Formula; System; Method; Remark; log D (base 10, D in cm²/s) for the +1 charge state at 100 °C; log D (base 10, D in cm²/s) for the +1 charge state at 200 °C; log D (base 10, D in cm²/s) for the +1 charge state at 300 °C
interstitial hydrogen in amorphous indium gallium oxide (In:Ga = 1:5); number of atoms: 180, sample index: 3; DD-PBE0 + transition-state theory with r2SCAN prefactors; "a learned potential made the glass; the activation energy is too high, to judge by measurements"; -22.1; -17.7; -14.8